First-principles data

CHNH2 on the (111) surface of platinum | rev-vdW-DF2 | shortest bond from adsorbate C to surface Pt: 2.03 Å | shortest bond from adsorbate N to surface Pt: 2.12 Å | C-H bond length within the adsorbate: 1.10 Å | C-N bond length within the adsorbate: 1.47 Å | N-H bond length within the adsorbate: 1.03 Å